Simulation summary

compound	space group	case	theory	remark	¹⁷O hyperfine coupling (A_xx + A_yy + A_zz)/3 [MHz]	axial component of the ¹⁷O hyperfine tensor, (A∥ − A_iso)/2 [MHz]
polar orthorhombic HfO2	Pca2_1	defect pair of a Si-for-Hf substitution and a Ti-for-Hf substitution, charge +1, spin 1/2, about C1 symmetry, nucleus: O with 3 Hf at 2.00 to 2.23 Å, 2.79 Å from the atom with the most spin	r²SCAN on HSE06 geometries	a lower, rearranged state exists; the electron may be partly the host's own; in a test radical the isotropic part was over 25% off the all-electron value	-9.04	-7.58